Compound; Symmetry; System; Functional; Complexity factor with 10¹⁹ electrons per cm³ at 900 K; Ratio of the best axis's peak power factor with electrons at 900 K to the worst axis's at that doping; Complexity factor with 10¹⁹ holes per cm³ at 900 K; Ratio of the best axis's peak power factor with holes at 900 K to the worst axis's at that doping
Bi3Mo2SbO12; P1; temperature: 900, doping: 19; DFT-r2SCAN; 0.7; 47.9; 0.2; 9.6